Within r²SCAN+rVV10, La4GaSe2S (P2/m) is found to have an Im ε_inter at ħω = 0.5 eV of 22, an Im ε_inter at ħω = 0.75 eV of 23, an Im ε_inter at ħω = 1 eV of 21, an Im ε_inter at ħω = 1.25 eV of 16, an Im ε_inter at ħω = 1.5 eV of 11 and an Im ε_inter at ħω = 2 eV of 6.0.
Within r2SCAN, Th9PaO20 (P-1) is found to have a saturation magnetization of 0.027 T.
ordered BI2Br (Pm) was studied in r²SCAN+rVV10 shifted to the HSE06 gap, where its energy at which direct absorption first reaches 1 per micrometre equals 3.94 eV, its calculated absorption onset relative to the band gap equals 0.42 eV, its energy at which direct absorption first reaches 10 per micrometre equals 4.14 eV, its direct optical absorption coefficient α at λ = 589 nm equals 0.00 per μm and its limiting efficiency of a 0.5-micrometre-thick solar cell based on the direct absorption spectrum equals 0.1 %.
AsP3 (Cm) was studied in HSE06, where its calculated electronic band gap equals 0.56 eV.
La2Pd2Ag (P4/mbm) was studied in r2SCAN, where its EFG tensor eigenvalue Vzz for La equals -3.33 ×10²¹ V/m², its electric field gradient asymmetry η at the lanthanum nucleus equals 0.69, its abs(CQ) for La equals 16.6 MHz, its La NQR frequency ν_NQR (highest line) equals 3.37 MHz, its EFG tensor eigenvalue Vzz for Pd equals 8.87 ×10²¹ V/m² and its electric field gradient asymmetry η at the palladium nucleus equals 0.48.
Mg2NiAu (P4/mmm) was studied in r2SCAN, where its lightness (L*) equals 85, its colour parameter a* equals 2, its color parameter b* equals -3 and its CIE 1976 a,b chroma equals 4.
Within r²SCAN+rVV10, Y2SbS (R-3m) is found to have an EFG tensor eigenvalue Vzz for Y of 0.66 ×10²¹ V/m², an electric field gradient asymmetry η at the yttrium nucleus of 0.00, an EFG tensor eigenvalue Vzz for Sb of 2.60 ×10²¹ V/m², an electric field gradient asymmetry η at the antimony nucleus of 0.00, an abs(CQ) for Sb of 34.1 MHz and a Sb NQR frequency ν_NQR (highest line) of 10.2 MHz.
Within r2SCAN, CsV2SbO8 (P21/c) is found to have a G of 16.5 GPa, an E of 40.9 GPa, a Poisson's ratio of 0.24, a D_calc of 4.08 g/cc, a bulk modulus (K) of 21.4 GPa and a universal anisotropy index (5G_V/GR + KV/KR − 6) of 2.3.
Within r2SCAN, La3Ni4Ge2Si2 (Immm) is found to have a La 5d PDOS at EF (states/eV/La atom) of 0.77, a La 4f PDOS at EF (states/eV/La atom) of 0.084, a Ni 3d PDOS at EF (states/eV/Ni atom) of 0.69, a Ge 4s PDOS at EF (states/eV/Ge atom) of 0.016, a Ge 4p PDOS at EF (states/eV/Ge atom) of 0.56 and a Si 3p PDOS at EF (states/eV/Si atom) of 0.53.
Within r2SCAN, Sr3Cu4Sn4 (Immm) is found to have a g(EF) of 0.39 per eV per atom.
Within r2SCAN, Y2PdCu4Ga3 (P-4m2) is found to have an ε1 at 633 nm of -11 and a dielectric loss factor ε″ at 633 nm wavelength of 8.3.
RhPdInSn (F-43m) was studied in HSE06, where its calculated electronic band gap equals 0.00 eV.
Nb3Fe8Cu (R3m) was studied in r2SCAN, where its saturation magnetization equals 1.14 T and its spin polarization ratio at the Fermi level equals 18 %.
C10H6N12O8 (P21/c) was studied in r²SCAN+rVV10, where its Bader volume averaged over C sites equals 7.3 Å3, its Bader volume averaged over H sites equals 5.6 Å3, its Bader volume averaged over O sites equals 14.3 Å3 and its Bader volume averaged over N sites equals 12.7 Å3.
C13H14F3NO3 (P21) was studied in r²SCAN+rVV10, where its me* along b equals 7.6 m₀ and its electron effective mass at 13° from the c axis equals 29 m₀.
Within r2SCAN, CaMgZn17 (R3m) is found to have a 400–700 nm absorption cross section per volume of a sphere in water in the small-particle limit of 7.8 μm²/μm³ and a 700–1350 nm absorption cross section per volume of a sphere in water in the small-particle limit of 2.7 μm²/μm³.